DFT results

crystal; case; theory; average C-Cu bond length to the surface [Å]; mean net Bader charge of the largest adsorbed fragment per molecule [e]; change in cell dipole moment relative to the uninhibited surface, positive with the positive end outward [e Å]
bare Cu(111) slab; inhibitor layer of 1,3-diisopropylimidazol-2-ylidene (bound by IiPr → IiPr*), 1.48 nm² periodic slab, molecular surface concentration 0.7 nm⁻²; r2SCAN+rVV10; 2.00; 0.12; 1.17